- potassium dawsonite (KAl(CO<sub>3</sub>)(OH)<sub>2</sub>): DFT-r2SCAN root-mean-square displacement of oxygen atoms along a at 298 K 0.159 Å, rms displacement u<sub>rms</sub> of O along [010] at T = 298 K 0.099 Å, r.m.s. amplitude of thermal vibration of O along the c-axis at T = 298 K 0.101 Å
- Rb<sub>2</sub>Ni<sub>3</sub>S<sub>4</sub> (space group Fmmm), at 300 K: DFT-r2SCAN frequency at 50% cumulative lattice thermal conductivity 56 cm-1, frequency at 90% cumulative lattice thermal conductivity 170 cm-1
- Zn4V2O9 (space group P21): DFT-r2SCAN (remark: signs depend on the cell's orientation) ionic contribution to the Pockels coefficient r<sub>61</sub> 1.35 pm/V, ionic contribution to the Pockels coefficient r<sub>63</sub> -0.59 pm/V, ionic contribution to the Pockels coefficient r<sub>22</sub> 0.79 pm/V, ionic contribution to the Pockels coefficient r<sub>52</sub> -0.48 pm/V, ionic contribution to the Pockels coefficient r<sub>12</sub> 0.64 pm/V, ionic contribution to the Pockels coefficient r<sub>41</sub> -0.39 pm/V
- marcasite-type RuSb2 (space group Pnnm): DFT-r2SCAN one-dimensional rms displacement of Ru atoms at 0 K 0.032 Å, one-dimensional rms displacement of Sb atoms at 0 K 0.032 Å
- Cu2InBS4 (space group I-4), at 300 K: DFT-r2SCAN frequency at which the normalised accumulated lattice thermal conductivity for 100 nm crystallites reaches 50% 54 cm-1, frequency at which the normalised accumulated lattice thermal conductivity for 100 nm crystallites reaches 90% 79 cm-1
- Zn<sub>2</sub>TeS (space group P-4m2): DFT-r2SCAN max. EO coefficient r<sub>ij</sub> 2.60 pm/V, maximum n³r 45.4 pm/V, maximum n³r/ε with ε along the applied field 4.52 pm/V
- 2H-AgCoO<sub>2</sub> (space group P6<sub>3</sub>/mmc): r²SCAN+U wavenumber ν̃ of the most intense IR line 594 cm-1, integrated molar absorption coefficient of the strongest IR band 1184 km/mol, summed IR intensity ΣI_IR 1474 km/mol, highest infrared-active longitudinal optical mode frequency 711 cm-1
- Na<sub>2</sub>Pt(OH)<sub>6</sub> (space group P-3): r²SCAN+rVV10 r.m.s. amplitude of thermal vibration of H along the c-axis at T = 298 K 0.151 Å, rms thermal displacement of H atoms normal to the c axis at 298 K 0.164 Å
- HoCuPb (space group P6<sub>3</sub>mc), hole-type charge carriers: DFT-HSE06 thermopower S with 1e+18 carriers/cm³ at 900 K -26 μV/K, thermopower S with 1e+19 carriers/cm³ at 900 K -26 μV/K, thermopower S with 1e+20 carriers/cm³ at 900 K -25 μV/K, thermopower S with 1e+21 carriers/cm³ at 900 K 5 μV/K
- AlSiS (space group R-3m), holes: r²SCAN + spin-orbit coupling (remark: The undoped crystal's own electrons and holes change the coefficient by 10 μV/K or more up to 10¹⁸ per cm³ at 900 K, and the second set's often at heavier doping and lower temperature too. Those values hang on the gap, and on giving electrons and holes the same relaxation time. r2SCAN usually makes a gap too narrow. HSE06 gives these bands a gap of 1.47 eV) thermopower S with 1e+18 carriers/cm³ at 300 K 514 μV/K, thermopower S with 1e+19 carriers/cm³ at 300 K 319 μV/K, thermopower S with 1e+20 carriers/cm³ at 300 K 134 μV/K, thermopower S with 1e+21 carriers/cm³ at 300 K 13 μV/K
- Ga₂TeSeS (space group Cc): r²SCAN+rVV10 and r²SCAN largest thickness-shear coupling k² 1.3 %, largest effective e<sub>31</sub> of a substrate-clamped film 0.24 C/m2, max. energy harvesting FoM 0.48 GPa
- IrTe<sub>2</sub> (space group C2/m): DFT-r2SCAN critical temperature T<sub>c</sub> (Coulomb pseudopotential μ* = 0.10) 0.00 K, critical temperature T<sub>c</sub> (Coulomb pseudopotential μ* = 0.16) 0.00 K
- delta′-SrSiO<sub>3</sub> (space group P2<sub>1</sub>/c): DFT-r2SCAN shortest Si–O bond length 1.59 Å, shortest Sr–O bond length 2.44 Å
- W2NiB2 (space group Immm), holes: HSE06 + spin-orbit coupling maximum S²σ/τ at 300 K 19 ×10¹⁰ W/(m K² s), maximum S²σ/τ at 600 K 43 ×10¹⁰ W/(m K² s), maximum S²σ/τ at 900 K 47 ×10¹⁰ W/(m K² s)
- TiW3 (space group Fm-3m): DFT-r2SCAN largest phonon frequency in the Brillouin zone 309 cm-1, mean phonon frequency 179 cm-1, first-moment Debye temperature 344 K, largest phonon band gap 77 cm-1, ZPE 33.4 meV/atom, heat capacity per unit mass at constant volume and 298 K 0.155 kJ/(kg K)
- MgZnPtO4 (space group Imma), at 600 K: DFT-r2SCAN median MFP of heat-carrying phonons 76 nm, v<sub>median</sub> of heat-carrying phonons 3.1 km s⁻¹, median relaxation time τ of the heat carriers 22 ps